Computed values

With r²SCAN, we obtain for Zn₃PdAg [C2/c, no. 15] an avg. NN distance at the Zn site (12 neighbors) of 2.749 Å.